Calculated properties

monoclinic Y2Lu2O3S3 (space group Pm)
functional: DFT (PBE)
remark: doubtful: it includes the strain energy of another functional's geometry
mixing enthalpy with respect to Pm Y4O3S3 and Pm Lu4O3S3: 1.454 meV/atom